DFT results

Q: What does ωB97M-V//r2SCAN+rVV10 give for the reaction [C2H3O2]* + WF6 → F* + [C2H3O2]WF5 at a full inhibitor layer of acetic acid (bound by AcOH + OH* → C2H3O2* + H2O; 3.4 per nm²), less one molecule per cell, on amorphous SiO2 with 4.1×10¹⁴ OH/cm² (1.45 nm² cell) (remark: not checked against measurements; an unconfirmed saddle; one patch of a glass that a learned potential made; the slab has a lower form)?
A: The TS energy relative to separated reactants is 0.26 eV and the activation barrier from the adsorbed state is 0.64 eV.